* MgPt2Ni (space group Cmmm): hybrid DFT (HSE06) lowest ω_opt(Γ) (< 0 if imaginary) 63.10 cm^-1